When O vacancy close to the Si(111)/SiO2 interface (distance to interface 2 = 2.5 Å, in a-SiO2, Si coordination number 2) is calculated with HSE06 hybrid DFT (remark: one site in one model; a metastable level; a lower state of another sort isn't counted; this method missed its lab check), the (+2/+1) charge transition level above the Si VBM is 0.77 eV, the trap level depth Ec − Et for the +2/+1 transition, relative to Ec of silicon is 0.36 eV, the (+2/+1) charge transition level above the VBM of amorphous SiO2 is 4.38 eV and the conduction band minimum of amorphous SiO2 minus the (+2/+1) charge transition level is 3.09 eV. When interstitial H near the interface of HfO2/SiO2 on Si(001) (upper (001) Si/SiO2 face, interface 1, 0.2 Å into Si, bonded to 2 Si (charge +1) or 1 Si (charge -1)) is calculated with r2SCAN meta-GGA (remark: one site in one model; the same calculation in HSE06 missed its lab check), the (+1/0) charge transition level above the Si VBM is 0.44 eV and the (0/-1) charge transition level above the Si VBM is 0.68 eV. When a Si vacancy near the interface of Si4O5N2 on Si(001) (5.0 Å into the Si from interface 2, at a site bonded to 4 Si) is calculated with HSE06 hybrid DFT (remark: one site in one model; one charge is only metastable; a nearby site is lower; a lower state of another sort isn't counted; this method missed its lab check), the (+2/0) charge transition level above the Si VBM is -0.17 eV, the trap level depth Ec − Et for the +2/0 transition, relative to Ec of silicon is 1.29 eV, the (+2/0) charge transition level above the VBM of amorphous Si4O5N2 is 2.03 eV, the conduction band minimum of amorphous Si4O5N2 minus the (+2/0) charge transition level is 3.97 eV, the (+1/0) charge transition level above the Si VBM is -0.20 eV and the trap level depth Ec − Et for the +1/0 transition, relative to Ec of silicon is 1.33 eV. When trivalent Si center back-bonded to two N atoms and one O atom near the Si(001)/Si2N2O interface (within non-crystalline Si2N2O, 3.4 Å from interface no. 2) is calculated with HISS (remark: one site in one model; one charge is only metastable; the same calculation in HSE06 missed its lab check), the (+1/0) charge transition level above the Si VBM is 1.99 eV, the (+1/-1) charge transition level above the Si VBM is 1.93 eV and the (0/-1) charge transition level above the Si VBM is 1.86 eV.